Simulation summary

EtCp* + O* → cyclo[C(CHCH3)CHCHCHCH]* + OH* on Mo(110) by harmonic transition-state theory on RPBE//rev-vdW-DF2 → base-10 logarithm of the per-site forward rate constant in s⁻¹ at 200 °C and unit coverages -0.8, base-10 logarithm of the per-site forward rate constant in s⁻¹ at 300 °C and unit coverages 1.5, base-10 logarithm of the per-site forward rate constant in s⁻¹ at 400 °C and unit coverages 3.2, base-10 logarithm of the per-site reverse rate constant in s⁻¹ at 300 °C and unit coverages 9.0